Calculated properties

We ran r²SCAN on the (101) surface plane of Hf4CuGa in P4/mcc (slab thickness = 4.0 Å) and found that its surface energy is 1.93 J/m². We ran HISS on the (10-10) surface plane of BaRhPt2Ga4 in R-3m (slab thickness = 4.9 Å) (remark: doubtful: it includes the strain energy of another functional's geometry) and found that its surface energy is 1.14 J/m². We ran HISS+SOC on the (100) surface plane of ordered In0.8Ga0.2P0.8As0.2 in I-4m2 (slab thickness = 4.1 Å) (remark: doubtful: it includes the strain energy of another functional's geometry) and found that its surface energy is 0.60 J/m². When the (010) surface of Cu2GeS2Se in Imm2 (5.6 Å film) is calculated with HSE (remark: doubtful: it includes the strain energy of another functional's geometry), the surface energy is 0.31 J/m². We ran HSE on the (100) surface plane of LaPdAgSn2 in P4/nmm (slab thickness = 4.6 Å) (remark: doubtful: it includes the strain energy of another functional's geometry) and found that its surface energy is 0.97 J/m². When the (100) surface plane of AgAl in P4/mmm (slab thickness = 7.1 Å) is calculated with EAM (force field), the surface energy is 1.09 J/m². When the (001) surface plane of Zr2ZnN in Cmcm (slab thickness = 6.6 Å) is calculated with r²SCAN, the surface energy is 1.72 J/m². When the (100) surface plane of YRh2As2 in P4/nmm (slab thickness = 6.2 Å) is calculated with PET-MAD-S 1.6 (machine-learned potential), the surface energy is 1.01 J/m². We ran GGA-PBEsol on the (001) surface plane of Ti2NbPd8 in C2/m (slab thickness = 18.0 Å) and found that its surface energy is 2.04 J/m². We ran r²SCAN on the (100) surface plane of Y5CS5 in C2/m (slab thickness = 17.2 Å) and found that its surface energy is 1.38 J/m². We ran GGA-PBEsol on the (110) surface of La2H5 in I41/amd (3.9 Å film) and found that its surface energy is 0.86 J/m². We ran DFT-LDA on the (311) surface plane of fluorite-type PtIn2 (slab thickness = 5.8 Å) (remark: doubtful: it includes the strain energy of another functional's geometry) and found that its surface energy is 1.41 J/m². We ran GGA-PBEsol on the (001) surface of Ta6W5Al in Immm (20.5 Å film) and found that its surface energy is 3.19 J/m². When the (11-20) surface plane of ScZr2Rh4Zn in R-3m (slab thickness = 9.0 Å) is calculated with r²SCAN, the surface energy is 1.73 J/m². We ran r²SCAN+rVV10 on the (100) surface plane of BaPd2InAl in P4/nmm (slab thickness = 9.1 Å) and found that its surface energy is 0.98 J/m². When the (100) surface plane of RuPdO4 in Cmmm (slab thickness = 9.5 Å) is calculated with mBEEF (remark: doubtful: it includes the strain energy of another functional's geometry), the surface energy is 1.29 J/m². When the (110) surface of LaScAgGa in F-43m (10.1 Å film) is calculated with PET-MAD-S 1.6 (machine-learned potential), the surface energy is 0.90 J/m². When the (001) surface plane of In2HfO5 in Cmcm (slab thickness = 10.7 Å) is calculated with HSE, the surface energy is 1.09 J/m². We ran WC on the (010) surface plane of wolframite-type MgMoO4 (slab thickness = 17.1 Å) (remark: doubtful: it includes the strain energy of another functional's geometry) and found that its surface energy is 0.63 J/m². We ran PET-OMAD-S (machine-learned potential) on the (001) surface of SrPd4Si2 in P42/mnm (3.8 Å film) and found that its surface energy is 1.37 J/m². When the (101) surface plane of BaMg3La2 in P4/mmm (slab thickness = 11.4 Å) is calculated with PET-MAD-S 1.6 (machine-learned potential), the surface energy is 0.77 J/m². When the (100) surface plane of ScMnPt2 in I4/mmm (slab thickness = 6.1 Å) is calculated with GGA-PBEsol, the surface energy is 1.83 J/m². When the (101) surface plane of CaPd4Sn2 in I4/mcm (slab thickness = 8.7 Å) is calculated with r²SCAN, the surface energy is 1.17 J/m². When the (10-10) surface of Sc3Ga in P63/mmc (10.7 Å film) is calculated with DFT-LDA (remark: doubtful: it includes the strain energy of another functional's geometry), the surface energy is 1.50 J/m². When the (100) surface plane of Ti2Ta2Zn in Fmmm (slab thickness = 3.5 Å) is calculated with r²SCAN+SOC, the surface energy is 2.19 J/m². When the (010) surface of ScNbO4 in C2/c (15.7 Å film) is calculated with HSE (remark: doubtful: the cells may differ in a second way, such as a distortion that only some of them made, so their differences needn't come from the stated change), the surface energy is 1.07 J/m². We ran HSE on the (10-10) surface plane of IrPd2Te6 in P-31m (slab thickness = 6.2 Å) (remark: doubtful: it includes the strain energy of another functional's geometry) and found that its surface energy is 0.58 J/m². We ran PET-OMat-S (machine-learned potential) on the (100) surface plane of MnFeAl in P4/nmm (slab thickness = 4.2 Å) and found that its surface energy is 2.35 J/m². When the (010) surface plane of ordered K0.6Na0.4I in Immm (slab thickness = 13.7 Å) is calculated with r²SCAN+D3(BJ)-ATM, the surface energy is 0.16 J/m². When the (110) surface plane of PtAg2Cu3 in Pmmm (slab thickness = 4.4 Å) is calculated with EAM (force field), the surface energy is 1.34 J/m². We ran r²SCAN on the (100) surface plane of KCd2F5 in Immm (slab thickness = 3.5 Å) and found that its surface energy is 0.41 J/m². When the (100) surface plane of MgCuZn2Se4 in I-42m (slab thickness = 8.4 Å) is calculated with PET-OMat-S (machine-learned potential), the surface energy is 0.68 J/m².